PBEsol+U gives orthorhombic BeZnTe2(010) [Pna2_1, #33] (4.1 Å thick) (remark: doubtful: it includes the strain energy of another functional's geometry) a surface energy of 0.33 J/m².
r2SCAN+rVV10 gives tetragonal Zr2Pt2GaBi(110) [I-42d, #122] (8.9 Å thick) a surface energy of 1.90 J/m².
PET-OMat-S (machine-learned potential) gives monoclinic Rb5TlCl2Br4 [Cm, #8] a shear modulus (Hill average) of 6.53 GPa, a Young's modulus (Hill average) of 16.81 GPa, a highest zone-centre vibration of the computed cell of 128.5 cm⁻¹, an energy of mixing from Tl3ClBr2 and Rb3ClBr2 in the P-3m1 structure of 0.808 meV/atom, a Poisson's ratio (Hill average) of 0.286 and a longitudinal speed of sound in a polycrystal of 2.503 km/s.
HSE06 hybrid DFT predicts that orthorhombic Mg2GaPN4 [Pmn2_1, #31] has a bulk modulus of 174 GPa.
r2SCAN meta-GGA predicts that Ni2SnAs [Pmmn] has a density of states within about 0.4 eV of the Fermi level of 0.499 states/eV per atom.
r2SCAN meta-GGA gives the neutral hydrogen interstitial in hexagonal LaScCu4 [P6/mmm, #191] (24-atom simulation cell) a largest shift of a host atom of 0.164 Å.
vdW-DF2 predicts that trigonal Si4CGe3(11-20) [P3m1, #156] (5.5 Å thick) has a work function of 5.06 eV.
r2SCAN meta-GGA predicts that a neutral gallium-site vacancy in tetragonal TaPt9Ga2 [P4/mmm, #123] (24-atom simulation cell) has a mean outward shift of the defect site's first shell of neighbours of -0.027 Å and a largest shift of a host atom of 0.091 Å.
DFT (PBEsol) predicts that ScPdCu3Ni [R3m] has a volume of 13.0 Å³ per atom.
PET-OMat-S+D3(BJ) (machine-learned potential) predicts that orthorhombic CaSn2S5 [Pmmn, #59] has a formation energy of -0.86 eV per atom.
DFT (PBEsol) gives the (11-20) surface of Sc2AsS [R-3m] (3.7 Å film) a surface energy of 1.20 J/m².
HSE06 hybrid DFT gives tetragonal Rb2MgCl2Br2 [I4/mmm, #139] a volume of 31.3 Å³ per atom.
DFT (PBEsol) predicts that MnCu4ZnAl2 [P4/mmm] has a lattice constant a of 3.860 Å and a lattice constant c of 6.714 Å.
DFT (PBEsol) predicts that monoclinic BiSb3Te6 [P2_1/m, #11] (remark: doubtful: the gap is so narrow that the bands may be inverted) has a mean electron effective mass of 0.18 electron masses.
HSE06 hybrid DFT gives tetragonal HfZr4C4N(110) [I4/mmm, #139] (9.3 Å thick) a work function of 3.51 eV.
DFT-LDA predicts that trigonal URuGa [P31m, #157] has a density of states within about 0.4 eV of the Fermi level of 1.827 states/eV per atom, a spin polarisation near the Fermi level of 35.19 % and a largest spin moment on one atom of 1.111 μB.